Computed values

calcium indium antimonide CaInSb (space group #63)
functional: r²SCAN+rVV10
solar absorptance of an opaque sample: 59 %
light transmittance τv of a 10 nm layer: 26 %
spectral width of the hyperbolic regime: 0.00 eV
mean imaginary dielectric constant ε₂ due to interband transitions at wavelengths of 800 to 2500 nm: 2.8

calcium aluminum germanide Ca3Al2Ge4 (space group #12)
functional: r2SCAN
solar absorptance of an opaque sample: 50 %
light transmittance τv of a 10 nm layer: 20 %
spectral width of the hyperbolic regime: 0.00 eV
mean imaginary dielectric constant ε₂ due to interband transitions at wavelengths of 800 to 2500 nm: 7.9

Na2MgPb intermetallic (space group #194)
functional: r2SCAN
solar absorptance of an opaque sample: 49 %
light transmittance τv of a 10 nm layer: 19 %
spectral width of the hyperbolic regime: 0.00 eV
mean imaginary dielectric constant ε₂ due to interband transitions at wavelengths of 800 to 2500 nm: 10

copper cobalt selenide CuCoSe6 (space group #2)
functional: r2SCAN
solar absorptance of an opaque sample: 58 %
light transmittance τv of a 10 nm layer: 32 %
spectral width of the hyperbolic regime: 0.00 eV
mean imaginary dielectric constant ε₂ due to interband transitions at wavelengths of 800 to 2500 nm: 15

antiperovskite Ho3AlC
functional: r2SCAN
solar absorptance of an opaque sample: 54 %
light transmittance τv of a 10 nm layer: 25 %
mean imaginary dielectric constant ε₂ due to interband transitions at wavelengths of 800 to 2500 nm: 18

lithium bismuth tin selenide LiBiSn2Se4 (space group #10)
functional: r²SCAN+rVV10
solar absorptance of an opaque sample: 46 %
light transmittance τv of a 10 nm layer: 20 %
spectral width of the hyperbolic regime: 0.00 eV
mean imaginary dielectric constant ε₂ due to interband transitions at wavelengths of 800 to 2500 nm: 18

MgZrPd2Bi2 intermetallic (space group #122)
functional: r2SCAN
solar absorptance of an opaque sample: 51 %
light transmittance τv of a 10 nm layer: 21 %
spectral width of the hyperbolic regime: 0.00 eV
mean imaginary dielectric constant ε₂ due to interband transitions at wavelengths of 800 to 2500 nm: 14

Hg4TeSeS2 (space group I-42m)
functional: r²SCAN+rVV10
solar absorptance of an opaque sample: 70 %
light transmittance τv of a 10 nm layer: 47 %
spectral width of the hyperbolic regime: 0.00 eV
mean imaginary dielectric constant ε₂ due to interband transitions at wavelengths of 800 to 2500 nm: 4.1

sodium lead titanium oxide NaPbTi2O6 (space group #15)
functional: r2SCAN
solar absorptance of an opaque sample: 84 %
light transmittance τv of a 10 nm layer: 92 %
spectral width of the hyperbolic regime: 0.49 eV
mean imaginary dielectric constant ε₂ due to interband transitions at wavelengths of 800 to 2500 nm: 0.76

barium ruthenium gold nitride Ba2RuAuN (space group #123)
functional: r²SCAN+rVV10
solar absorptance of an opaque sample: 49 %
light transmittance τv of a 10 nm layer: 45 %
spectral width of the hyperbolic regime: 0.24 eV
mean imaginary dielectric constant ε₂ due to interband transitions at wavelengths of 800 to 2500 nm: 14

barium calcium telluride Ba2CaTe2 (space group #127)
functional: r²SCAN+rVV10
solar absorptance of an opaque sample: 72 %
light transmittance τv of a 10 nm layer: 71 %
spectral width of the hyperbolic regime: 0.00 eV
mean imaginary dielectric constant ε₂ due to interband transitions at wavelengths of 800 to 2500 nm: 9.3

lanthanum yttrium aluminum carbide LaY2AlC (space group #123)
functional: r2SCAN
solar absorptance of an opaque sample: 51 %
light transmittance τv of a 10 nm layer: 24 %
spectral width of the hyperbolic regime: 0.00 eV
mean imaginary dielectric constant ε₂ due to interband transitions at wavelengths of 800 to 2500 nm: 19

titanium(II) oxide (space group #187)
functional: r²SCAN+U
solar absorptance of an opaque sample: 50 %
light transmittance τv of a 10 nm layer: 15 %
spectral width of the hyperbolic regime: 1.07 eV
mean imaginary dielectric constant ε₂ due to interband transitions at wavelengths of 800 to 2500 nm: 10

Ca2NiO3Br (space group P4/nmm)
functional: r²SCAN+U+rVV10
solar absorptance of an opaque sample: 81 %
light transmittance τv of a 10 nm layer: 86 %
spectral width of the hyperbolic regime: 0.00 eV
mean imaginary dielectric constant ε₂ due to interband transitions at wavelengths of 800 to 2500 nm: 5.9

barium gallium arsenide BaGa2As (space group #8)
functional: r²SCAN+rVV10
solar absorptance of an opaque sample: 54 %
light transmittance τv of a 10 nm layer: 24 %
spectral width of the hyperbolic regime: 0.00 eV
mean imaginary dielectric constant ε₂ due to interband transitions at wavelengths of 800 to 2500 nm: 12

Ba4SiTeI2 (space group #10)
functional: r²SCAN+rVV10
solar absorptance of an opaque sample: 78 %
light transmittance τv of a 10 nm layer: 67 %
spectral width of the hyperbolic regime: 0.00 eV
mean imaginary dielectric constant ε₂ due to interband transitions at wavelengths of 800 to 2500 nm: 3.8